isolated slab with 3 metal-atom layers built from bulk P21/c Hf<sub>0.5</sub>Zr<sub>0.5</sub>O<sub>2</sub> in the (-111) orientation, Hf and Zr on alternate atomic planes, top and bottom surfaces each with 4 × (2 F in place of one O) per 44 Å² cell by r2SCAN+rVV10 (remark: the same calculation in HSE06 missed its lab check; the k-mesh can miss a band edge) → ionization energy from the bulk VBM at the surface with the higher vacuum level 9.59 eV, bulk-referenced IP of the surface with the lower vacuum energy 9.55 eV
T-phase (P42/nmc) HfO<sub>2</sub> (101) film with 5 layers of metal ions and vacuum on both sides, indexing cell: 3.6 × 3.6 × 5.2 Å, surface substitution: O → 2 F, count on each face: 4 per 45 Å² cell by r2SCAN+rVV10 (remark: not checked against measurements; it may have no barrier to the lower form; only metastable; the k-mesh can miss a band edge) → ionisation potential averaged over the two faces 8.40 eV, EA (average of both surfaces) 3.56 eV